## Co2Al2WTi (space group P-4m2), superlattice period 2 + 2
MACE-MPA-0 (machine-learned potential) results
shear modulus (Hill average): 91.30 GPa
Young's modulus (Hill average): 235.5 GPa

## AlLu2LaO6 (space group R3)
SevenNet-0 (machine-learned potential) results
shear modulus (Hill average): 60.32 GPa
Young's modulus (Hill average): 159.8 GPa
elastic constant C11: 256.4 GPa
elastic constant C12: 130.8 GPa
elastic constant C13: 98.98 GPa
elastic constant C33: 210.3 GPa

## Zn2Co2Ru2SiGe (space group P-4m2), superlattice period 1 + 1
SevenNet-l3i5 (machine-learned potential) results
shear modulus (Hill average): 23.88 GPa
Young's modulus (Hill average): 68.81 GPa

## Na2Cs2TeS (space group P4mm), superlattice period 1 + 1
PET-MAD-S 1.6 (machine-learned potential) results
shear modulus (Hill average): 10.16 GPa
Young's modulus (Hill average): 25.75 GPa
highest zone-centre vibration of the computed cell: 204.5 cm⁻¹
Poisson's ratio (Hill average): 0.267
longitudinal speed of sound in a polycrystal: 2.921 km/s
transverse speed of sound in a polycrystal: 1.646 km/s

## Ni4GeSi3 (space group Pm)
MACE-MPA-0 (machine-learned potential) results
shear modulus (Hill average): 70.30 GPa
Young's modulus (Hill average): 183.5 GPa

## InGaSbBi (space group P3m1), superlattice period 3 + 3
PET-MAD-S 1.6 (machine-learned potential) results
shear modulus (Hill average): 22.52 GPa
Young's modulus (Hill average): 57.01 GPa

## Hg4CdMgSe6 (space group C2), superlattice period 1 + 1
MACE-MPA-0 (machine-learned potential) results
remark: doubtful: it relaxed to a cell whose proportions differ from the given one's by over 8%
shear modulus (Hill average): 9.49 GPa
Young's modulus (Hill average): 24.13 GPa

## BiAgBa (space group P6_3/mmc)
PET-OMAD-S (machine-learned potential) results
shear modulus (Hill average): 22.60 GPa
Young's modulus (Hill average): 55.99 GPa
elastic constant C11: 87.31 GPa
elastic constant C12: 28.93 GPa
elastic constant C13: 19.95 GPa
elastic constant C33: 38.60 GPa

## AgYF4 (space group R-3m)
SevenNet-l3i5+D3(BJ) (machine-learned potential) results
shear modulus (Hill average): 22.38 GPa
Young's modulus (Hill average): 60.76 GPa
elastic constant C11: 128.9 GPa
elastic constant C12: 61.16 GPa
elastic constant C13: 48.46 GPa
elastic constant C33: 84.65 GPa

## HfSeS (space group P3m1), superlattice period 3 + 3
PBE+D3(BJ) results
shear modulus (Hill average): 28.16 GPa
Young's modulus (Hill average): 68.26 GPa
Poisson's ratio (Hill average): 0.212

## VMgAsP (space group P-6m2), superlattice period 2 + 2
PET-OMat-S (machine-learned potential) results
shear modulus (Hill average): 38.67 GPa
Young's modulus (Hill average): 101.3 GPa
highest zone-centre vibration of the computed cell: 363.6 cm⁻¹
Poisson's ratio (Hill average): 0.309
longitudinal speed of sound in a polycrystal: 5.628 km/s
transverse speed of sound in a polycrystal: 2.958 km/s

## HfSnGeSiO8 (space group Cmm2), 1 + 1 superlattice
MACE-MPA-0 (machine-learned potential) results
shear modulus (Hill average): 116.3 GPa
Young's modulus (Hill average): 295.3 GPa
highest zone-centre vibration of the computed cell: 810.6 cm⁻¹
Poisson's ratio (Hill average): 0.270
longitudinal speed of sound in a polycrystal: 7.338 km/s
transverse speed of sound in a polycrystal: 4.121 km/s

## NbZrCN (space group Pmmm), superlattice period 3 + 3
PET-OMat-S (machine-learned potential) results
shear modulus (Hill average): 145.3 GPa
Young's modulus (Hill average): 365.9 GPa

## MoNbCSi (space group P3m1)
PET-OMat-S (machine-learned potential) results
shear modulus (Hill average): 95.16 GPa
Young's modulus (Hill average): 249.2 GPa
elastic constant C11: 286.0 GPa
elastic constant C12: 170.9 GPa
elastic constant C13: 164.2 GPa
elastic constant C33: 414.7 GPa

## BaSrCa2N2Cl2 (space group R3m), 1 + 1 superlattice
PET-MAD-S 1.6+D3(BJ) (machine-learned potential) results
shear modulus (Hill average): 36.41 GPa
Young's modulus (Hill average): 89.42 GPa
elastic constant C11: 102.7 GPa
elastic constant C12: 31.08 GPa
elastic constant C13: 29.72 GPa
elastic constant C33: 107.0 GPa

## diamond cubic silicon
LAK results
shear modulus (Hill average): 75.06 GPa
Young's modulus (Hill average): 179.2 GPa
elastic constant C11: 175.4 GPa
elastic constant C12: 58.37 GPa
elastic constant C44: 88.67 GPa
measured: shear modulus = 66.2 GPa, Young's modulus = 160 GPa (298 K), C11 = 165.6 GPa (300 K), C12 = 63.9 GPa (diamond, 300 K), C44 = 79.6 GPa (single crystal, 298 K, adiabatic)

## FeCr (space group P4/mmm), superlattice period 3 + 3
SevenNet-0 (machine-learned potential) results
shear modulus (Hill average): 49.54 GPa
Young's modulus (Hill average): 140.1 GPa
Poisson's ratio (Hill average): 0.414
longitudinal speed of sound in a polycrystal: 6.648 km/s
transverse speed of sound in a polycrystal: 2.545 km/s
elastic Debye temperature: 378.5 K

## Ti2Pt2GeSi (space group P-4m2)
PET-MAD-S 1.6+D3(BJ) (machine-learned potential) results
shear modulus (Hill average): 69.57 GPa
Young's modulus (Hill average): 184.0 GPa
elastic constant C11: 275.6 GPa
elastic constant C12: 103.5 GPa
elastic constant C13: 138.6 GPa
elastic constant C33: 240.0 GPa

## Co2Ni2Si3Ge (space group P1), 2 + 2 superlattice
GFN1-xTB (tight binding) results
shear modulus (Hill average): 51.27 GPa
Young's modulus (Hill average): 135.2 GPa

## PtCo2Pd (space group C2/m)
SevenNet-0 (machine-learned potential) results
shear modulus (Hill average): 67.61 GPa
Young's modulus (Hill average): 180.7 GPa
highest zone-centre vibration of the computed cell: 203.9 cm⁻¹

## TiVNbHfSi8 (space group Amm2), superlattice period 2 + 2
SevenNet-l3i5 (machine-learned potential) results
shear modulus (Hill average): 60.95 GPa
Young's modulus (Hill average): 162.0 GPa

## SnZnSbAs (space group I2_12_12_1), superlattice period 1 + 1
PET-MAD-S 1.6 (machine-learned potential) results
shear modulus (Hill average): 27.43 GPa
Young's modulus (Hill average): 69.81 GPa
highest zone-centre vibration of the computed cell: 221.4 cm⁻¹
Poisson's ratio (Hill average): 0.272
longitudinal speed of sound in a polycrystal: 3.959 km/s
transverse speed of sound in a polycrystal: 2.214 km/s

## HfTiTaNbN4 (space group P2/m), 1 + 1 superlattice
SevenNet-0 (machine-learned potential) results
shear modulus (Hill average): 84.05 GPa
Young's modulus (Hill average): 229.2 GPa
highest zone-centre vibration of the computed cell: 518.5 cm⁻¹
Poisson's ratio (Hill average): 0.363
longitudinal speed of sound in a polycrystal: 6.040 km/s
transverse speed of sound in a polycrystal: 2.800 km/s

## AgCoEuBaAs2 (space group Pmm2), superlattice period 1 + 1
MACE-MPA-0 (machine-learned potential) results
shear modulus (Hill average): 22.23 GPa
Young's modulus (Hill average): 58.12 GPa
highest zone-centre vibration of the computed cell: 197.0 cm⁻¹